Computed values

PBE+D3(BJ) gives an isolated sheet of SSb₂Te₂ in R3m, No. 160 (1 ML) a hole mass (harmonic mean over directions) of 0.326 m_e.
HSE06@PBE predicts that GaIn₂N₃(100) surface in Cmc2₁, No. 36 (d_slab = 15.6 Å) has a theoretical smallest direct gap of 1.217 eV.
PBE+U predicts that nitrogen replacing oxygen (N_O) (2-fold site) in CrO₃Zr in Pnma, No. 62 (4.17% N substitution) (remark: not the ground state) has a net spin moment of the cell of 31 μB and a largest spin moment on one atom of 3.641 μB.
PBE+D3(BJ) predicts that an isolated sheet of BiCaFS₂ in P4/nmm, No. 129 (2-layer-thick film) has a hole mass (harmonic mean over directions) of 0.092 m_e.